Simulation summary

O vacancy with one H inside, in amorphous InGaO (cation ratio In:Ga = 1:2), total charge 0, r(H–Ga) = 1.67 Å, r(H–In) = 2.04 Å, r(H···O) = 2.48 Å to the nearest O by r²SCAN (remark: a learned potential made the glass) → Bader charge of H -0.50 e
methylated amorphous SiO2 (a model of SiOCH), with 2.8 Si-CH3 and 1.4 OH per nm², full inhibitor layer of phenylphosphonic acid (bound by PhPO3H2 + OH* → PC6H6O3* + H2O), 1.45 nm² cell, 0.7 molecules per nm² by r²SCAN+rVV10 (remark: another form might fill its gaps; one patch of a glass that a learned potential made; the slab may have a lower form; this layer may not form) → vdW surface coverage fraction 0.27, maximum opening diameter 8.9 Å, average layer height above the surface, taken at the molecules' uppermost atoms 3.4 Å
carbon (C) (Fd-3m, No. 227), H interstitial paired with the vacancy (H_i–V_C), charge -1, spin 1, about C3v symmetry, nucleus: H with 1 C at 1.07 Å, part of the defect, 1.95 Å from the atom with the most spin by HSE → ¹H HFC Axx (principal value of smallest magnitude) -0.46 MHz, ¹H A-tensor principal component of second-largest magnitude 1.57 MHz, ¹H HFC Azz (principal value of largest magnitude) 1.57 MHz
Mo(cyclo[CCHCHCHCHCH]) adsorbed on Si-terminated Mo3Si(110) by optB88-vdW//rev-vdW-DF2 (remark: the same calculation in rev-vdW-DF2 missed its lab check) → formation energy referenced to solid Mo and gas-phase CH4 and H2 5.86 eV
a 6-atom Rh cluster on bare monoclinic HfO2(-111), lowest flat-lying form by r²SCAN+rVV10 → smallest Rh-Rh separation within the cluster 2.45 Å, shortest bond length to surface O 2.02 Å, total Bader charge of the cluster 0.11 e, Hirshfeld net spin population N↑ − N↓ of the cluster 5.9 μB, cluster adhesion energy referenced to the unrelaxed gas-phase cluster in its supported shape (positive means bound) 8.03 eV
ZrCp(NMe2)3 adsorbed on TiN(111), with a full layer of O in the places of the next N, molecular adsorption, coverage 0.68 nm⁻² by rev-vdW-DF2 (remark: not checked against measurements; an idealized termination; a bond of the surface opens) → binding energy to the surface (negative if bound) -1.83 eV
reaction Ni(CH2CHCH2)Cp(g) + SiH4(g) → NiSi(s) + CpH(g) + CH3CHCH2(g) + H2(g) by optB88-vdW//rev-vdW-DF2 (remark: this method missed its lab check, putting depositions too far uphill) → reaction energy from total electronic energies -2.06 eV, ΔrG at 200 °C, pi = 1 bar for every gas -2.61 eV, ΔrG at 300 °C, pi = 1 bar for every gas -2.75 eV, ΔrG at 400 °C, pi = 1 bar for every gas -2.88 eV
a-InGaZnO (In:Ga:Zn = 4:1:1), In atom (bonded to 5 O; to 6 O without the defect; 2.60 Å from the defect) at an O vacancy (charge +2; the missing O was bonded to 3 In and 1 Ga; nearest metals Ga at 2.1 Å, In at 2.5 Å, In at 2.5 Å, In at 2.6 Å and Zn at 2.8 Å) by HSE06 on r²SCAN geometries (remark: such values missed their lab check, which had only other elements; a learned potential made the glass) → ¹¹⁵In quadrupole coupling C_Q (eQV_zz/h) -263 MHz
hydroxyl-covered (0001) face of alpha-Al2O3 bearing 15.3 bridged OH groups per square nanometre, surface Al atom (bonded to 5 O; 1.4 Å below the adsorbate-free surface's top heavy atom) beside the adsorbed product of the step O-MoF5* + H2O → O-MoF4(OH)* + HF (earlier: MoF6 binds at O-H and loses F as HF), surface coverage 0.73 nm⁻² by r²SCAN+rVV10 (remark: the product may have lower forms) → shortest Al–O bond 1.79 Å, maximum bond distance r_max(Al–O) 1.92 Å
AlN (wurtzite), La content 16.7% of cation sites, (0001) film, equibiaxial strain +3%, one SQS realization, cell contents Al40La8N48 by r²SCAN+rVV10 (remark: not checked against measurements) → c-axis longitudinal acoustic velocity with piezoelectric stiffening 8.44 km s⁻¹
periclase (magnesium oxide), Pt substituting for Mg (Pt_Mg), charge q = 0, 2S = 2 by GGA-PBEsol → direction-independent on-site spring constant k of platinum 15.2 eV/Å²
(0001)-oriented β-Si3N4 with 6.0 NH2 and 6.0 NH surface species per nm², band of the rock of NH2 bonded to Si (2 modes per cell) at the reacting site before the step N-H* + Si(nPr)Cl3 → N-Si(nPr)Cl2* + HCl, cell covering 1.5 square nanometres by r²SCAN+rVV10 (remark: such values missed their lab check in r2SCAN+rVV10; less sure, as it couples to atoms that were held) → intensity-weighted average harmonic wavenumber 852 cm⁻¹, harmonic freq. (deuterated, H → D) 644 cm⁻¹
monoclinic zirconium dioxide (P21/c, No. 14), Re substituting for Zr (Re_Zr), total magnetic moment 2 μB for q = -1 and 1 μB for q = -2, metastable configuration at q = -2 by HSE (remark: one charge is never the lowest (negative U); the host also self-traps holes; such values missed their lab check) → free-to-bound emission linewidth at 0 K (hole capture in charge state -2) 0.47 eV
gas-phase reaction HfCl4 + SiH3OH → Hf(OSiH3)Cl3 + HCl, second reactant: a molecular model of a lone silanol, in its smallest model; surface modeled: silica by PBE0-D3(BJ)//ωB97X-D3(BJ) (remark: not checked against measurements) → enthalpic barrier at 298 K from infinitely separated reactants along the singlet reaction path -10.1 kJ mol⁻¹
single Rh adatom on suspended graphene with one C vacancy, biaxially stretched by 2% by r²SCAN+rVV10 (remark: this method missed its lab check) → −ΔE_ads at the most stable site, relative to the free atom 8.59 eV, ΔETS for atom permeation, referenced to the gas-phase atom -5.73 eV, most favourable site energy per Rh atom relative to bulk Rh -2.80 eV, energy change on moving one Rh atom from the bulk to the transition state for crossing the sheet 0.06 eV, energy change from an adatom on the pristine sheet to the most stable site -6.98 eV, relative energy of the pass-through transition state (zero: adatom on pristine sheet) -4.13 eV
t-phase Hf0.5Zr0.5O2 (P42/nmc) with 18.8% Cr (cation-site basis) and 4.69% compensating O vacancies (O-site basis), relaxed lattice parameters and positions (zero stress), one Hf13Zr13Cr6O61 SQS, no configurational averaging by HSE (remark: the same calculation in r2SCAN+rVV10 missed its lab check; the tetragonal cell is distorted, and is tetragonal only on average) → one third of the trace of the static dielectric tensor at fixed strain 27.1, lowest principal low-frequency permittivity at constant strain, electronic plus ionic 20.5, intermediate principal static dielectric constant at constant strain 26.3, highest principal component of the static clamped-strain permittivity 34.5
GaAs (F-43m) with Cd on 6.25% of the Ga sites (1.4×10²¹ cm⁻³), periodic array of neutral dopants, at the undoped r2SCAN lattice, no spin-orbit coupling by r²SCAN (remark: the same calculation in HSE06 missed its lab check) → calculated Δ(EC − EV) of the pristine host with the same density p of jellium-compensated holes 0.012 eV, optical gap widening in a charged cell of the undoped host with as many holes and a uniform negative background 0.650 eV, optical mass m_opt with the acceptors replaced by host atoms and jellium at the same hole count 0.439 m0, unscreened plasma frequency ħω_p (undoped host, same hole density, compensating jellium) 2.08 eV
gaseous SiH2FCl⁻, doublet, anion of: chlorofluorosilane by ωB97X-D3(BJ) (remark: the ion is at best metastable) → H–Si–H angle 109 °
gas-phase reaction TaF4(hmds) → TaF4 + hmds, hmds: bis(trimethylsilyl)amido by ωB97M-V//PBE0-D3(BJ) (remark: not checked against measurements) → bond-breaking enthalpy at 298 K 438.4 kJ mol⁻¹, reaction Gibbs energy, ΔrG, at T = 298 K and p = 1 bar 370 kJ mol⁻¹, reaction Gibbs energy, ΔrG, at T = 500 K and p = 1 bar 323 kJ mol⁻¹, reaction Gibbs energy, ΔrG, at T = 700 K and p = 1 bar 277 kJ mol⁻¹
polar orthorhombic (Pca21) HfO2 with Ba on 3.12% of the cation sites and compensating vacancies on 1.56% of the O sites, (111) film at -3% biaxial strain, one quasi-random Hf31BaO63 cell by r²SCAN+rVV10 → mass density 10.762 g/cc, effective phonon frequency of the polar modes 321 cm⁻¹
titanium phosphide (Ti2P) (P-62m, No. 189) by RPBE//rev-vdW-DF2 (remark: not checked against measurements) → E_form (from solid Ti and black phosphorus) -1.1 eV/atom
solid Co (P63/mmc), etch reaction Co(s) + Htfac(g) → Co(tfac)(g) + 0.5 H2(g) (tfac = trifluoroacetylacetonate) by rev-vdW-DF2//r²SCAN+rVV10 (remark: only r2SCAN+rVV10 has a lab check's verdict) → energy of the overall reaction per atom removed 3.06 eV
an isolated pair of neutral K and Fe atoms, lowest electronic state found, relative to the separate atoms by scalar-relativistic LDA (remark: not checked against measurements) → pair potential V(r) at r = 0.2 Å 9349.3 eV, pair potential V(r) at r = 0.25 Å 5832.3 eV, pair potential V(r) at r = 0.3 Å 3782.8 eV, pair potential V(r) at r = 0.35 Å 2530.8 eV, pair potential V(r) at r = 0.4 Å 1757.2 eV, pair potential V(r) at r = 0.45 Å 1267.1 eV
CH3C(CH2)N* + O* → CH3C(CH)N* + OH* step on the (110) surface of W by harmonic transition-state theory on rev-vdW-DF2 (remark: this method missed its lab check on barriers) → 200 °C forward rate constant per site at unit coverages, log10(k/s⁻¹) 0.6, 300 °C forward rate constant per site at unit coverages, log10(k/s⁻¹) 2.8, 400 °C forward rate constant per site at unit coverages, log10(k/s⁻¹) 4.4, log10 of the site-normalized backward rate constant in s⁻¹ at unit coverages, 300 °C 9.1
N-substituted 3C-SiC (F-43m) at a doping level of 1.8×10²¹ atoms/cm³ (3.7% of C lattice positions), regularly spaced neutral dopants, constrained to the pristine r2SCAN cell, no SO coupling by r²SCAN (remark: not checked against measurements) → root-mean-square matrix element for electron scattering by dopants, multiplied by the cell volume, at wavevector transfer 0.96 Å⁻¹ and 0.89 eV from the band edge 28 eV Å³
the reaction MoCl2* → MoCl* + Cl* on Mo(110) precovered with 6.2 I per nm², 1.12 nm² cell by harmonic transition-state theory on rev-vdW-DF2 (remark: this method missed its lab check on clean surfaces' barriers) → decadic logarithm of the forward rate coefficient in s⁻¹ at 200 °C 7.8, decadic logarithm of the forward rate coefficient in s⁻¹ at 300 °C 8.6, decadic logarithm of the forward rate coefficient in s⁻¹ at 400 °C 9.2, log10 of the site-normalized backward rate constant in s⁻¹ at unit coverages, 300 °C 4.1
aqueous germanium–germanium bond oxidation in the GeHF2–GeH3 cluster model of Ge with peracetic acid as the oxidant, stepwise oxidation mechanism, 3 additional explicit waters, etchant concentration 1 mol/L by ωB97M-V/C-PCM//B3LYP-D4 (remark: this method missed its lab check; ωB97M-V's barriers for Ge and SiGe are far above those from measured etch rates) → Gibbs free energy of activation ΔG‡ at 25 °C for the greatest climb from the reactants or any previously reached minimum 126.8 kJ mol⁻¹, log10(k_Eyring/s⁻¹) per bond at 25 °C with 1 mol/L etchant -9.4
Si(OH)F2–OSiH3 + H2O (aqueous Si–O cleavage assisted by NH3, SiO2 cluster model), microsolvated by 3 extra waters, 1 mol/L etchant, associative route by PBE0-D3(BJ)/SMD//B3LYP-D4 (remark: this method missed its lab check) → Gibbs free energy of the reactant complex relative to the separated reactants at 25 °C -12.2 kJ mol⁻¹, first transition-state free energy with respect to infinitely separated reactants (silicon–oxygen bond formation and hydrogen transfer, 25 °C) 36.1 kJ mol⁻¹, relative Gibbs energy of the intermediate adduct (25 °C, separated reactants taken as zero) -18.7 kJ mol⁻¹, ΔG(isolated reactants → transition state 2) for cleavage of the Si–O bond at 25 °C 36.9 kJ mol⁻¹, free energy of the product complex with respect to the isolated reactants at 25 °C -3.3 kJ mol⁻¹
hydrolysis of the Si–N bond in the SiCN cluster model Si(CH3)(OH)2-NHSiH3 by H2O in aqueous solution, 3 additional explicit water molecules, pure water, associative pathway, not the lowest one found by DLPNO-CCSD(T)/CBS//B3LYP-D4 plus ωB97M-V/SMD solvation (remark: this method missed its lab check; ωB97M-V's Si-N barriers are far below those from measured etch rates) → Gibbs free energy of activation ΔG‡ at 25 °C for the greatest climb from the reactants or any previously reached minimum 114.6 kJ mol⁻¹
the gas-phase dissociation SnF(OH)⁻ → SnF + OH⁻ by ωB97M-V//ωB97X-D3(BJ) (remark: not checked against measurements) → dissociation energy (T = 0 K) 3.15 eV
elementary step CH2C* + * → CHC* + H* on NiSi2(111) with Si termination by harmonic transition-state theory on optB88-vdW//rev-vdW-DF2 (remark: the same calculation in rev-vdW-DF2 missed its lab check on barriers) → decadic logarithm of the forward rate coefficient in s⁻¹ at 200 °C 0.3, decadic logarithm of the forward rate coefficient in s⁻¹ at 300 °C 2.8, decadic logarithm of the forward rate coefficient in s⁻¹ at 400 °C 4.5, log10 of the site-normalized backward rate constant in s⁻¹ at unit coverages, 300 °C 7.1
Si3H8* on Si-terminated C54-TiSi2(111) by detailed balance with unit sticking on r²SCAN+rVV10//rev-vdW-DF2 (remark: the same calculation in rev-vdW-DF2 missed its lab check on binding energies; some starts fell apart, so it may be short-lived) → base-10 logarithm of the desorption rate constant in s⁻¹ at 200 °C 9.5, base-10 logarithm of the desorption rate constant in s⁻¹ at 300 °C 11.0, base-10 logarithm of the desorption rate constant in s⁻¹ at 400 °C 12.0